harmonic transition-state theory on rev-vdW-DF2 gives the reaction Ru(CH2CHCHCH2)(PhEt)* → Ru(CH2CHCHCH)(PhEt)* + H* on Ru(0001) precovered with 10.1 H per nm² (1.59 nm² cell, PhEt: ethylbenzene) (remark: this method missed its lab check on clean surfaces' barriers; an adsorbate's ring lies on the surface, and has nearly left its metal; the search may have missed a lower arrangement of the layer; may be too fast, as any rise to the separated fragments isn't counted) a decadic logarithm of the forward rate coefficient in s⁻¹ at 200 °C of 6.8, a decadic logarithm of the forward rate coefficient in s⁻¹ at 300 °C of 7.8 and a decadic logarithm of the forward rate coefficient in s⁻¹ at 400 °C of 8.4.
optB88-vdW on rev-vdW-DF2 geometries predicts that an ordered monolayer of the phosphonic acid C11H26NO3P (R-PO(OH)2 → RPO3H* + ½ H2, R = 11-aminoundecyl) on bare Mo(110) surface (packing density 4.09 molecules/nm², 2 per supercell) (remark: not checked against measurements) has an energy change per molecule on reaction of the gas with the uncoated surface (negative if energy is released) of -4.18 eV.